Simulation summary

Crystal	Symmetry	Theory	Remark	Result
RbVOF4	P2_1/c, #14	DFT-HSE06	-	calculated least direct gap 5.44 eV; calculated band gap with spin-orbit coupling 5.44 eV
YCuTeS	P2_1/c, #14	DFT-HSE06	-	calculated least direct gap 1.13 eV; calculated band gap with spin-orbit coupling 0.99 eV; calculated least direct gap with spin-orbit coupling 0.99 eV
SrCa(CO3)2	C2/c, #15	DFT-HSE06	-	calculated least direct gap 6.84 eV; calculated band gap with spin-orbit coupling 6.75 eV
Cs2PdICl3	Amm2, #38	DFT-HSE06	-	calculated least direct gap 2.51 eV; calculated band gap with spin-orbit coupling 2.37 eV; calculated least direct gap with spin-orbit coupling 2.39 eV
CaPd2F11	I4/mcm	DFT-HSE06	-	calculated least direct gap 0.20 eV
Rb2Zn2O3	C2/m, #12	DFT-HSE06	-	calculated least direct gap 3.07 eV; calculated band gap with spin-orbit coupling 3.07 eV
Ba2LaNpS6	P2_1/c, #14	r2SCAN+rVV10	-	calculated least direct gap 0.83 eV; calculated band gap with spin-orbit coupling 0.78 eV
Mn2O(PO4)2	Pnma, #62	DFT-HSE06	-	calculated least direct gap 2.06 eV
BaCa2S3	P-3m1, #164	r2SCAN+rVV10	-	calculated least direct gap 2.94 eV
Ba2InSbTe5	Pnma, #62	DFT-HSE06	-	calculated least direct gap 1.38 eV; calculated band gap with spin-orbit coupling 1.17 eV; calculated least direct gap with spin-orbit coupling 1.24 eV
Cs2PtSb2	Cmcm	DFT-HSE06	-	calculated least direct gap 1.43 eV; calculated band gap with spin-orbit coupling 1.20 eV; calculated least direct gap with spin-orbit coupling 1.33 eV
BaSrLaBiO6	Pc	DFT-r2SCAN	-	calculated least direct gap 2.91 eV; calculated band gap with spin-orbit coupling 2.77 eV
Sr2(CN2)ICl	Cm, #8	DFT-HSE06	-	calculated least direct gap 5.41 eV; calculated band gap with spin-orbit coupling 5.16 eV; calculated least direct gap with spin-orbit coupling 5.26 eV
Rb3LuSb2O6	P-3m1, #164	DFT-r2SCAN	-	calculated least direct gap 3.38 eV; calculated band gap with spin-orbit coupling 3.01 eV
KThCl5	C2/c	DFT-HSE06	-	calculated least direct gap 5.89 eV; calculated band gap with spin-orbit coupling 5.80 eV; calculated least direct gap with spin-orbit coupling 5.81 eV
RbTl2CuCl5	I4/mcm, #140	DFT-HSE06	-	calculated least direct gap 0.05 eV
LAMOX	P1, #1	DFT-HSE06	-	calculated least direct gap 4.52 eV; calculated band gap with spin-orbit coupling 4.46 eV
C14H20N2S2	P-1, #2	DFT-HSE06	-	calculated least direct gap 4.19 eV; calculated band gap with spin-orbit coupling 4.07 eV
Sr2Co(SeO3)2Cl2	P2_1/c, #14	DFT-HSE06	-	calculated least direct gap 4.81 eV
lead zirconate	Cm, #8	GW (G0W0@r2SCAN)	-	calculated least direct gap 4.02 eV; quasiparticle weight at valence top 0.77; quasiparticle weight at conduction bottom 0.83; calculated band gap with spin-orbit coupling 3.77 eV; calculated least direct gap with spin-orbit coupling 3.77 eV
K2MoOS3	Pnma, #62	DFT-HSE06	-	calculated least direct gap 2.45 eV; calculated band gap with spin-orbit coupling 2.44 eV
C2H4LiO5P	P2_1/c, #14	DFT-HSE06	-	calculated least direct gap 7.03 eV; calculated band gap with spin-orbit coupling 7.03 eV
LiHgPd2F8	C2/m, #12	DFT-r2SCAN	-	calculated least direct gap 0.26 eV; calculated band gap with spin-orbit coupling 0.26 eV
CsBaVSe4	P2_1/m, #11	DFT-HSE06	-	calculated least direct gap 2.03 eV; calculated band gap with spin-orbit coupling 1.89 eV
La2CoPdO6	P2_1/c, #14	DFT-HSE06	-	calculated least direct gap 2.28 eV
Sr2HoMoO6	P2_1/c, #14	DFT-HSE06	4f levels left out	calculated least direct gap 1.47 eV
Cs2KRuO4	I-4, #82	DFT-HSE06	-	calculated least direct gap 2.40 eV
CsDyGeI6	P312	DFT-HSE06	4f levels left out	calculated least direct gap 3.82 eV; calculated band gap with spin-orbit coupling 3.62 eV; calculated least direct gap with spin-orbit coupling 3.62 eV
Li3Ni4FeO8	P-1, #2	DFT-HSE06	-	calculated least direct gap 2.19 eV
indium sulfide iodide	Pmmn, #59	r2SCAN+rVV10	-	calculated least direct gap 1.82 eV; calculated band gap with spin-orbit coupling 1.59 eV
Rb2KNaCl4	Imma	DFT-HSE06	-	calculated least direct gap 6.28 eV; calculated band gap with spin-orbit coupling 6.24 eV
molybdenum(III) oxide	R-3c, #167	DFT-HSE06	-	calculated least direct gap 2.87 eV